Computed values

two-atom system of uncharged Cd and Ta in free space, lowest state found, E_int/V_nn, with V_nn the nuclear repulsion energy / scalar-relativistic r2SCAN (remark: not checked against measurements) / screening function at an interatomic distance of 0.4 Å 0.0622 / screening function at an interatomic distance of 0.45 Å 0.0482 / screening function at an interatomic distance of 0.5 Å 0.0379 / screening function at an interatomic distance of 0.6 Å 0.0245 / screening function at an interatomic distance of 0.7 Å 0.0164 / screening function at an interatomic distance of 0.8 Å 0.0109
two-atom system of uncharged Ca and I in free space, lowest state found, E_int/V_nn, with V_nn the nuclear repulsion energy / scalar-relativistic r2SCAN (remark: not checked against measurements) / screening function at an interatomic distance of 0.6 Å 0.0411 / screening function at an interatomic distance of 0.7 Å 0.0287 / screening function at an interatomic distance of 0.8 Å 0.0210 / screening function at an interatomic distance of 0.9 Å 0.0159 / screening function at an interatomic distance of 1 Å 0.0122 / screening function at an interatomic distance of 1.1 Å 0.00927
two-atom system of uncharged O and Kr in free space, lowest state found, E_int/V_nn, with V_nn the nuclear repulsion energy / scalar-relativistic r2SCAN (remark: not checked against measurements) / screening function at an interatomic distance of 1.6 Å 0.000692 / screening function at an interatomic distance of 1.8 Å 0.000523 / screening function at an interatomic distance of 2 Å 0.000487 / screening function at an interatomic distance of 2.2 Å 0.000223 / screening function at an interatomic distance of 2.4 Å 8.66e-05 / screening function at an interatomic distance of 2.6 Å 2.16e-05
two-atom system of uncharged Br and Cd in free space, lowest state found, E_int/V_nn, with V_nn the nuclear repulsion energy / scalar-relativistic r2SCAN (remark: not checked against measurements) / screening function at an interatomic distance of 0.3 Å 0.125 / screening function at an interatomic distance of 0.35 Å 0.0990 / screening function at an interatomic distance of 0.4 Å 0.0802 / screening function at an interatomic distance of 0.45 Å 0.0637 / screening function at an interatomic distance of 0.5 Å 0.0507 / screening function at an interatomic distance of 0.6 Å 0.0341
two-atom system of uncharged H and Zn in free space, lowest state found, E_int/V_nn, with V_nn the nuclear repulsion energy / scalar-relativistic r2SCAN (remark: not checked against measurements) / screening function at an interatomic distance of 1.2 Å 0.000534 / screening function at an interatomic distance of 1.3 Å -0.00170 / screening function at an interatomic distance of 1.4 Å -0.00316
an isolated pair of neutral Ag and La atoms, lowest electronic state found, the interaction energy over the bare nuclei's repulsion / scalar-relativistic r2SCAN (remark: not checked against measurements) / screening function at an interatomic distance of 0.8 Å 0.0147 / screening function at an interatomic distance of 0.9 Å 0.0103 / screening function at an interatomic distance of 1 Å 0.00705
an isolated pair of neutral H and Hg atoms, lowest electronic state found, the interaction energy over the bare nuclei's repulsion / scalar-relativistic r2SCAN (remark: not checked against measurements) / screening function at an interatomic distance of 0.07 Å 0.523 / screening function at an interatomic distance of 0.1 Å 0.425 / screening function at an interatomic distance of 0.125 Å 0.363 / screening function at an interatomic distance of 0.15 Å 0.310 / screening function at an interatomic distance of 0.2 Å 0.230 / screening function at an interatomic distance of 0.25 Å 0.177
an isolated pair of neutral Ti and Ta atoms, lowest electronic state found, the interaction energy over the bare nuclei's repulsion / scalar-relativistic r2SCAN (remark: not checked against measurements; r2SCAN's free Ti atom has a configuration that isn't the lowest in CCSD(T); lacks spin-orbit coupling, which matters here) / screening function at an interatomic distance of 1 Å 0.00549 / screening function at an interatomic distance of 1.1 Å 0.00366 / screening function at an interatomic distance of 1.2 Å 0.00238 / screening function at an interatomic distance of 1.3 Å 0.00148 / screening function at an interatomic distance of 1.4 Å 0.000863 / screening function at an interatomic distance of 1.5 Å 0.000446
two-atom system of uncharged Xe and Lu in free space, lowest state found, E_int/V_nn, with V_nn the nuclear repulsion energy / scalar-relativistic r2SCAN (remark: not checked against measurements) / screening function at an interatomic distance of 1.5 Å 0.00125 / screening function at an interatomic distance of 1.6 Å 0.000946 / screening function at an interatomic distance of 1.8 Å 0.000539 / screening function at an interatomic distance of 2 Å 0.000308 / screening function at an interatomic distance of 2.2 Å 0.000177 / screening function at an interatomic distance of 2.4 Å 9.99e-05
an isolated pair of neutral Ne atoms, lowest electronic state found, the interaction energy over the bare nuclei's repulsion / scalar-relativistic r2SCAN (remark: this method missed its lab check on noble gases' repulsion below 80 eV) / screening function at an interatomic distance of 0.35 Å 0.178 / screening function at an interatomic distance of 0.4 Å 0.143 / screening function at an interatomic distance of 0.45 Å 0.115 / screening function at an interatomic distance of 0.5 Å 0.0936 / screening function at an interatomic distance of 0.6 Å 0.0639 / screening function at an interatomic distance of 0.7 Å 0.0466
two-atom system of uncharged He and Y in free space, lowest state found, E_int/V_nn, with V_nn the nuclear repulsion energy / scalar-relativistic r2SCAN (remark: not checked against measurements) / screening function at an interatomic distance of 0.3 Å 0.188 / screening function at an interatomic distance of 0.35 Å 0.159 / screening function at an interatomic distance of 0.4 Å 0.134 / screening function at an interatomic distance of 0.45 Å 0.113 / screening function at an interatomic distance of 0.5 Å 0.0943 / screening function at an interatomic distance of 0.6 Å 0.0665
two-atom system of uncharged W and Pt in free space, lowest state found, E_int/V_nn, with V_nn the nuclear repulsion energy / scalar-relativistic r2SCAN (remark: not checked against measurements; lacks spin-orbit coupling, which matters here) / screening function at an interatomic distance of 1.1 Å 0.00239 / screening function at an interatomic distance of 1.2 Å 0.00158 / screening function at an interatomic distance of 1.3 Å 0.00104 / screening function at an interatomic distance of 1.4 Å 0.000664 / screening function at an interatomic distance of 1.5 Å 0.000405 / screening function at an interatomic distance of 1.6 Å 0.000226
two-atom system of uncharged K and Rh in free space, lowest state found, E_int/V_nn, with V_nn the nuclear repulsion energy / scalar-relativistic r2SCAN (remark: not checked against measurements) / screening function at an interatomic distance of 2 Å -2.94e-05 / screening function at an interatomic distance of 2.2 Å -0.000122
two-atom system of uncharged Br and Tl in free space, lowest state found, E_int/V_nn, with V_nn the nuclear repulsion energy / scalar-relativistic r2SCAN (remark: not checked against measurements; lacks spin-orbit coupling, which matters here) / screening function at an interatomic distance of 1.8 Å 0.000236 / screening function at an interatomic distance of 2 Å -1.11e-05 / screening function at an interatomic distance of 2.2 Å -0.000149
two-atom system of uncharged Cl and K in free space, lowest state found, E_int/V_nn, with V_nn the nuclear repulsion energy / scalar-relativistic r2SCAN (remark: not checked against measurements) / screening function at an interatomic distance of 1 Å 0.0186 / screening function at an interatomic distance of 1.1 Å 0.0135 / screening function at an interatomic distance of 1.2 Å 0.0101 / screening function at an interatomic distance of 1.3 Å 0.00775 / screening function at an interatomic distance of 1.4 Å 0.00594 / screening function at an interatomic distance of 1.5 Å 0.00432
an isolated pair of neutral Ar and Mo atoms, lowest electronic state found, the interaction energy over the bare nuclei's repulsion / scalar-relativistic r2SCAN (remark: not checked against measurements) / screening function at an interatomic distance of 0.25 Å 0.187 / screening function at an interatomic distance of 0.3 Å 0.148 / screening function at an interatomic distance of 0.35 Å 0.121 / screening function at an interatomic distance of 0.4 Å 0.0963 / screening function at an interatomic distance of 0.45 Å 0.0773 / screening function at an interatomic distance of 0.5 Å 0.0632
two-atom system of uncharged Hf and Au in free space, lowest state found, E_int/V_nn, with V_nn the nuclear repulsion energy / scalar-relativistic r2SCAN (remark: not checked against measurements; lacks spin-orbit coupling, which matters here) / screening function at an interatomic distance of 1.8 Å 0.000107 / screening function at an interatomic distance of 2 Å -8.72e-06 / screening function at an interatomic distance of 2.2 Å -6.67e-05
two-atom system of uncharged Sc and Xe in free space, lowest state found, E_int/V_nn, with V_nn the nuclear repulsion energy / scalar-relativistic r2SCAN (remark: not checked against measurements) / screening function at an interatomic distance of 0.25 Å 0.175 / screening function at an interatomic distance of 0.3 Å 0.136 / screening function at an interatomic distance of 0.35 Å 0.107 / screening function at an interatomic distance of 0.4 Å 0.0862 / screening function at an interatomic distance of 0.45 Å 0.0707 / screening function at an interatomic distance of 0.5 Å 0.0585
two-atom system of uncharged Au and Tl in free space, lowest state found, E_int/V_nn, with V_nn the nuclear repulsion energy / scalar-relativistic r2SCAN (remark: not checked against measurements) / screening function at an interatomic distance of 1 Å 0.00425 / screening function at an interatomic distance of 1.1 Å 0.00301
two-atom system of uncharged Al and Cs in free space, lowest state found, E_int/V_nn, with V_nn the nuclear repulsion energy / scalar-relativistic r2SCAN (remark: not checked against measurements) / screening function at an interatomic distance of 1.2 Å 0.00826 / screening function at an interatomic distance of 1.3 Å 0.00644 / screening function at an interatomic distance of 1.4 Å 0.00496 / screening function at an interatomic distance of 1.5 Å 0.00378 / screening function at an interatomic distance of 1.6 Å 0.00285 / screening function at an interatomic distance of 1.8 Å 0.00160
two-atom system of uncharged O and Os in free space, lowest state found, E_int/V_nn, with V_nn the nuclear repulsion energy / scalar-relativistic r2SCAN (remark: not checked against measurements; lacks spin-orbit coupling, which matters here) / screening function at an interatomic distance of 0.8 Å 0.0133 / screening function at an interatomic distance of 0.9 Å 0.00823 / screening function at an interatomic distance of 1 Å 0.00489 / screening function at an interatomic distance of 1.1 Å 0.00264 / screening function at an interatomic distance of 1.2 Å 0.00112 / screening function at an interatomic distance of 1.3 Å 0.000131
two-atom system of uncharged Cl and As in free space, lowest state found, E_int/V_nn, with V_nn the nuclear repulsion energy / scalar-relativistic r2SCAN (remark: not checked against measurements) / screening function at an interatomic distance of 0.2 Å 0.260 / screening function at an interatomic distance of 0.25 Å 0.199 / screening function at an interatomic distance of 0.3 Å 0.155 / screening function at an interatomic distance of 0.35 Å 0.123 / screening function at an interatomic distance of 0.4 Å 0.100 / screening function at an interatomic distance of 0.45 Å 0.0831
two-atom system of uncharged Se and Pb in free space, lowest state found, E_int/V_nn, with V_nn the nuclear repulsion energy / scalar-relativistic r2SCAN (remark: not checked against measurements; lacks spin-orbit coupling, which matters here) / screening function at an interatomic distance of 1.8 Å 0.000153 / screening function at an interatomic distance of 2 Å -9.09e-05 / screening function at an interatomic distance of 2.2 Å -0.000213
two-atom system of uncharged P and Xe in free space, lowest state found, E_int/V_nn, with V_nn the nuclear repulsion energy / scalar-relativistic r2SCAN (remark: not checked against measurements) / screening function at an interatomic distance of 3.25 Å 4.29e-05 / screening function at an interatomic distance of 3.5 Å 1.73e-05 / screening function at an interatomic distance of 3.75 Å 4.73e-06
two-atom system of uncharged Zr and Ba in free space, lowest state found, E_int/V_nn, with V_nn the nuclear repulsion energy / scalar-relativistic r2SCAN (remark: not checked against measurements; r2SCAN's free Zr atom has a configuration that isn't the lowest in CCSD(T)) / screening function at an interatomic distance of 1.1 Å 0.00630 / screening function at an interatomic distance of 1.2 Å 0.00467 / screening function at an interatomic distance of 1.3 Å 0.00345 / screening function at an interatomic distance of 1.4 Å 0.00251 / screening function at an interatomic distance of 1.5 Å 0.00180 / screening function at an interatomic distance of 1.6 Å 0.00128
two-atom system of uncharged Se and Br in free space, lowest state found, E_int/V_nn, with V_nn the nuclear repulsion energy / scalar-relativistic r2SCAN (remark: not checked against measurements) / screening function at an interatomic distance of 2.2 Å -0.000331
an isolated pair of neutral Mg and Ta atoms, lowest electronic state found, the interaction energy over the bare nuclei's repulsion / scalar-relativistic r2SCAN (remark: not checked against measurements) / screening function at an interatomic distance of 0.6 Å 0.0329 / screening function at an interatomic distance of 0.7 Å 0.0222 / screening function at an interatomic distance of 0.8 Å 0.0157
two-atom system of uncharged Ga and Ba in free space, lowest state found, E_int/V_nn, with V_nn the nuclear repulsion energy / scalar-relativistic r2SCAN (remark: not checked against measurements) / screening function at an interatomic distance of 0.3 Å 0.122 / screening function at an interatomic distance of 0.35 Å 0.0963 / screening function at an interatomic distance of 0.4 Å 0.0767 / screening function at an interatomic distance of 0.45 Å 0.0606 / screening function at an interatomic distance of 0.5 Å 0.0486 / screening function at an interatomic distance of 0.6 Å 0.0327
two-atom system of uncharged Mg and Mn in free space, lowest state found, E_int/V_nn, with V_nn the nuclear repulsion energy / scalar-relativistic r2SCAN (remark: not checked against measurements) / screening function at an interatomic distance of 0.15 Å 0.358 / screening function at an interatomic distance of 0.2 Å 0.272 / screening function at an interatomic distance of 0.25 Å 0.215 / screening function at an interatomic distance of 0.3 Å 0.175 / screening function at an interatomic distance of 0.35 Å 0.139 / screening function at an interatomic distance of 0.4 Å 0.110
two-atom system of uncharged Cr and Cs in free space, lowest state found, E_int/V_nn, with V_nn the nuclear repulsion energy / scalar-relativistic r2SCAN (remark: not checked against measurements) / screening function at an interatomic distance of 0.3 Å 0.130 / screening function at an interatomic distance of 0.35 Å 0.103 / screening function at an interatomic distance of 0.4 Å 0.0827 / screening function at an interatomic distance of 0.45 Å 0.0671 / screening function at an interatomic distance of 0.5 Å 0.0538 / screening function at an interatomic distance of 0.6 Å 0.0350
pair of neutral Ca atoms in vacuum, lowest state found, E_int/V_nn, with V_nn the nuclear repulsion energy / scalar-relativistic r2SCAN (remark: not checked against measurements) / screening function at an interatomic distance of 3 Å 0.000122 / screening function at an interatomic distance of 3.25 Å 3.03e-05 / screening function at an interatomic distance of 3.5 Å -3.01e-05 / screening function at an interatomic distance of 3.75 Å -0.000129
two-atom system of uncharged F and Ir in free space, lowest state found, E_int/V_nn, with V_nn the nuclear repulsion energy / scalar-relativistic r2SCAN (remark: not checked against measurements; lacks spin-orbit coupling, which matters here) / screening function at an interatomic distance of 0.8 Å 0.0141 / screening function at an interatomic distance of 0.9 Å 0.00934 / screening function at an interatomic distance of 1 Å 0.00608 / screening function at an interatomic distance of 1.1 Å 0.00377 / screening function at an interatomic distance of 1.2 Å 0.00213 / screening function at an interatomic distance of 1.3 Å 0.00101